crystal, space group, functional, remark, net magnetic moment [μB per atom]
hexagonal Ni5Pr, "P6/mmm, No. 191", DFT-r2SCAN, 4f moments left out, 0.31
K3Zn2HF6, I4/mmm, DFT-r2SCAN, -, 0.00
Fe2Mo3O12, Pbcn, r2SCAN+U, -, 0.00
YSc2S3, P-3m1, DFT-r2SCAN, -, 0.00